Calculated properties

We ran HSE06 hybrid DFT on Sn4S2TeSe (space group Pm) (remark: doubtful: it includes the strain energy of another functional's geometry) and found that its energy of mixing from Sn2STe and Sn2SSe in the Pmn21 structure is 4.171 meV/atom.